Calculations on the reaction [C2F3O2]* + Ru(tmm)(CO)3 → [C2F3O2]Ru(tmm)(CO)2* + CO (Ru(tmm)(CO)3 = tricarbonyl(trimethylenemethane)ruthenium) at a full inhibitor layer of CF3COOH (bound by CF3COOH + OH* → C2O2F3* + H2O; 3.4 per nm²), less one molecule per cell, on amorphous SiO2 with 4.1×10¹⁴ OH/cm² (1.45 nm² supercell, gas pressure 10 Pa) with transition-state theory on r2SCAN+rVV10 (remark: not checked against measurements; an unconfirmed saddle; one patch of a glass that a learned potential made; the slab has a lower form; with estimated vibrations) yield a log10 of the net turnover frequency in s⁻¹ at 150 °C, neglecting competing reactions of -16.3, a log10 of the net turnover frequency in s⁻¹ at 250 °C, neglecting competing reactions of -13.5 and a log10 of the net turnover frequency in s⁻¹ at 350 °C, neglecting competing reactions of -11.6.